{"compound": "a free-standing (001) film of 6 cation layers cut from antipolar orthorhombic (Pbca) Hf0.5Zr0.5O2", "system": "indexed on a 10.0 × 5.2 × 5.1 Å cell, Hf and Zr in alternate planes, with 5 H2O taken up on each face per 53 Å² cell", "method": "r²SCAN+rVV10", "remark": "not checked against measurements; some molecules are loosely bound and turn easily; sensitive to the arrangement of H; the k-mesh can miss a band edge", "bulk-referenced electron affinity (average of the two surfaces) [eV]": 2.00}
{"compound": "free-standing (210) slab of antipolar orthorhombic (Pbca) HfO2 with 3 cation layers", "system": "Miller indices referred to a 10.0 × 5.2 × 5.0 Å cell, clean surface", "method": "one-shot HSE06 on r²SCAN+rVV10 orbitals and geometries", "remark": "not checked against measurements; it may have no barrier to the lower form; only metastable; the k-mesh can miss a band edge", "χ (from bulk CBM, face with higher E_vac) [eV]": 0.74, "electron affinity χ of the lower-E_vac face, referenced to the bulk conduction band minimum [eV]": 0.71}
{"compound": "free-standing (111) slab of polar orthorhombic (Pca21) ZrO2 with 3 cation layers", "system": "polar direction c, 46 Å² surface cell with 1 H⁺ attached to the negative face and 1 OH⁻ to the positive face", "method": "r²SCAN+rVV10", "remark": "not checked against measurements; sensitive to the arrangement of H; the k-mesh can miss a band edge", "electron affinity of the P+ face measured from the bulk EC [eV]": 2.53, "bulk-referenced electron affinity (negative polarization face) [eV]": 2.18}